Simulation summary

| Compound | System | Functional | Remark | Infrared intensity (per cell, field normal to the surface) [km/mol] |
|---|---|---|---|---|
| amorphous SiO2 with 4.1 OH/nm² | band of the symmetric C-H stretch of CH2 bonded to C and N (the higher in wavenumber of 2 such; one mode per cell) at the reacting site before the step (O)2Hf(NEtMe)2* + H2O → (O)2Hf(NEtMe)(OH)* + HNEtMe (earlier: Hf(NEtMe)4 binds at O-H and loses NEtMe as HNEtMe, then the grafted group loses NEtMe as HNEtMe to another O-H), cell area 1.5 nm² | r2SCAN+rVV10 | not checked against measurements; one small patch, and a learned potential made the glass | 7.2 |